DFT results

At the DFT (PBEsol) level, (Al, W) co-doped monoclinic HfO2 (P21/c) with 12.5% Al and 6.25% W on the cation sites (unstressed, disorder represented by a single Hf26Al4W2O64 quasirandom cell) (remark: not checked against measurements) shows a tr(ε_∞)/3 of 4.96.

At the DFT (PBEsol) level, HfO2 (tetragonal, P42/nmc) with [La] = 12.5% of cation sites, compensating [V_O] = 3.12% of O sites and the dopants filling consecutive cation planes normal to the FE-phase b axis one by one (unstrained Hf28La4O62 supercell) (remark: not checked against measurements; the tetragonal cell is distorted, and is tetragonal only on average) shows a tr(ε_∞)/3 of 5.12.

At the DFT-LDA level, monoclinic (P21/c) HfO2 with Sc on 6.25% of the cation sites and H on 3.12% of the anion sites (stress-free, one quasi-random Hf30Sc2O62H2 cell) (remark: not checked against measurements) shows a tr(ε_∞)/3 of 4.98.

According to DFT-LDA, charge-compensated Sc-doped tetragonal ZrO2 (P42/nmc) with Sc on 12.5% of cation sites and vacancies on 3.12% of O sites (in-plane lattice fixed to the polar phase's (111) plane at +2% biaxial strain, most stable orientation of this phase, one Zr28Sc4O62 special quasirandom structure) (remark: not checked against measurements; the tetragonal cell is distorted, and is tetragonal only on average) has a tr(ε_∞)/3 of 5.41.

At the r2SCAN meta-GGA level, Al,H-codoped t-HfO2 (P42/nmc) with 6.25% Al on the cation sublattice and 3.12% H on the anion sublattice (unstressed, disorder represented by a single Hf30Al2O62H2 quasirandom cell) (remark: not checked against measurements; the tetragonal cell is distorted, and is tetragonal only on average; the cell is held, and may deform if free) shows a tr(ε_∞)/3 of 4.62.

At the DFT-LDA level, Sr/W co-doped tetragonal Hf0.5Zr0.5O2 (P42/nmc) with 3.12% Sr and 3.12% W on the cation sites (unstressed, disorder represented by a single Hf15Zr15SrWO64 quasirandom cell) (remark: not checked against measurements) shows a tr(ε_∞)/3 of 5.41.

According to r2SCAN+rVV10, Hf0.5Zr0.5O2 in the monoclinic P21/c phase, Sc substituting on 6.25% of cation sites and H on 3.12% of anion sites (unstressed, disorder represented by a single Hf15Zr15Sc2O62H2 quasirandom cell) (remark: not checked against measurements) has a tr(ε_∞)/3 of 4.72.

At the r2SCAN meta-GGA level, gallium-doped Hf0.25Zr0.75O2 in the polar Pca2_1 phase, Ga on 6.25% of cation sites with compensating V_O on 1.56% of O sites (unstressed, disorder represented by a single Zr23Hf7Ga2O63 quasirandom cell) (remark: not checked against measurements) shows a tr(ε_∞)/3 of 4.89.

According to r2SCAN+rVV10, polar orthorhombic Hf0.5Zr0.5O2 (space group Pca2_1) with 12.5% of the cations replaced by Sc and 6.25% by Mo (unstressed, disorder represented by a single Hf13Zr13Sc4Mo2O64 quasirandom cell) (remark: not checked against measurements) has a tr(ε_∞)/3 of 5.08.

At the r2SCAN+rVV10 level, Sr/Mo co-doped tetragonal HfO2 (P42/nmc) with 6.25% Sr and 6.25% Mo on the cation sites (unstressed, disorder represented by a single Hf28Sr2Mo2O64 quasirandom cell) (remark: not checked against measurements; the tetragonal cell is distorted, and is tetragonal only on average) shows a tr(ε_∞)/3 of 4.82.

According to HSE06 hybrid DFT, monoclinic (P21/c) ZrO2 with Y on 6.25% of the cation sites and Mo on 3.12% of the cation sites (stress-free, one quasi-random Zr29Y2MoO64 cell) (remark: not checked against measurements) has a tr(ε_∞)/3 of 4.54.

At the DFT-LDA level, La/W co-doped tetragonal Hf0.5Zr0.5O2 (P42/nmc) with 6.25% La and 3.12% W on the cation sites (unstressed, disorder represented by a single Zr15Hf14La2WO64 quasirandom cell) (remark: not checked against measurements) shows a tr(ε_∞)/3 of 5.42.

At the r2SCAN meta-GGA level, Hf0.5Zr0.5O2:Pr (18.8 cat%) in the monoclinic P21/c phase with compensating V_O on 4.69% of sites (unstressed, disorder represented by a single Hf13Zr13Pr6O61 quasirandom cell) (remark: not checked against measurements; the monoclinic phase is strongly distorted) shows a tr(ε_∞)/3 of 4.53.

At the DFT (PBEsol) level, charge-compensated Y-doped tetragonal ZrO2 (P42/nmc) with Y on 12.5% of cation sites and vacancies on 3.12% of O sites (in-plane lattice fixed to the polar phase's (001) plane at 0% biaxial strain, most stable orientation of this phase, one Zr28Y4O62 special quasirandom structure) (remark: not checked against measurements; the tetragonal cell is distorted, and is tetragonal only on average) shows a tr(ε_∞)/3 of 5.35.

At the DFT-LDA level, polar orthorhombic (Pca21) Hf0.5Zr0.5O2 with Eu on 12.5% of the cation sites and compensating vacancies on 3.12% of the O sites (stress-free, one quasi-random Hf14Zr14Eu4O62 cell) (remark: not checked against measurements) shows a tr(ε_∞)/3 of 5.18.